{"formula": "orthorhombic SnGe2Si5", "sg": "Pmm2", "xc": "DFT (PBEsol)", "lowest optical phonon at the zone centre (negative if imaginary) [cm⁻¹]": 65.98}